formula; symmetry; functional; calculated DD-RSH-CAM minimum direct gap minus fundamental gap [eV]
TlBiBrCl₅; C2/m; DD-RSH-CAM with spin-orbit coupling; 0.50
ordered K₀.₂Na₀.₈Cl; R3̄m; DD-RSH-CAM; 0.00
LiBe2AlSe4; Pc; DD-RSH-CAM with spin-orbit coupling; 0.00
SrHF; P4₂/mmc; DD-RSH-CAM with spin-orbit coupling; 0.08
HfBrCl; P-3m1; DD-RSH-CAM with spin-orbit coupling; 0.96
MgBrCl; P-3m1; DD-RSH-CAM with spin-orbit coupling; 0.00
ZnS₃; P4̄2₁m; DD-RSH-CAM with spin-orbit coupling; 0.00
ordered AgBr₀.₅Cl₀.₅; R3̄m; DD-RSH-CAM with spin-orbit coupling; 0.00
Cs4ICl3; Im-3m; DD-RSH-CAM with spin-orbit coupling; 0.00
2H-CdI2; P-3m1; DD-RSH-CAM with spin-orbit coupling; 0.35
CdCl2-type CdBr₂; -; DD-RSH-CAM with spin-orbit coupling; 0.14
K2NiF4-type Cs2CdCl4; I4/mmm; DD-RSH-CAM with spin-orbit coupling; 0.38
beta-MgCl₂; P3̄m1; DD-RSH-CAM; 0.00
RbGeCl₃; P2₁/m; DD-RSH-CAM with spin-orbit coupling; 0.02
LiSnBr₃; R3c; DD-RSH-CAM with spin-orbit coupling; 0.03
Li₂SiO₃; C222₁; DD-RSH-CAM; 0.20
SrCa₂Sb₂; P3̄m1; DD-RSH-CAM with spin-orbit coupling; 0.63
CdAlAsSe; R3m; DD-RSH-CAM with spin-orbit coupling; 0.00
AgGaSnS₄; I4̄; DD-RSH-CAM with spin-orbit coupling; 0.00
tetragonal CsPb2Cl5; I4/mcm; DD-RSH-CAM with spin-orbit coupling; 0.20
chalcopyrite CuAlS₂; -; DD-RSH-CAM with spin-orbit coupling; 0.00
NaAlSe₂; I4/mcm; DD-RSH-CAM with spin-orbit coupling; 0.18
Bi2InS4Cl; C2/m; DD-RSH-CAM with spin-orbit coupling; 0.07